First-principles data

## L12 TiZn3 [Pm-3m], (111) surface, 8.9 Å film
LDA (VWN) results
remark: doubtful: it includes the strain energy of another functional's geometry
surface energy: 1.74 J/m²

## (100)-oriented orthorhombic In3PAs2 surface [No. 44], 4.3 Å film
DFT (PBE) results
remark: doubtful: it includes the strain energy of another functional's geometry
surface energy: 0.39 J/m²

## (010)-oriented monoclinic BiSbSTe2 surface [No. 12], 6.3 Å film
DFT (PBE) results
surface energy: 0.33 J/m²

## (10-10)-oriented wurtzite InN surface [No. 186], 6.1 Å film
DFT (PBEsol) results
surface energy: 1.27 J/m²

## (001)-oriented B1 PbSe surface, 15.4 Å film
PET-MAD-S 1.6 (machine-learned potential) results
surface energy: 0.26 J/m²

## (110)-oriented orthorhombic ZrGeTe4 surface [No. 36], 7.7 Å film
PET-MAD-S 1.6+D3(BJ) (machine-learned potential) results
surface energy: 0.76 J/m²

## (001)-oriented monoclinic Ni3Al4 surface [No. 12], 9.1 Å film
DFT-LDA results
surface energy: 1.79 J/m²

## (100)-oriented anti-Ruddlesden-Popper Sr4Sb2O surface [No. 139], 7.4 Å film
DFT (PBEsol) results
surface energy: 0.85 J/m²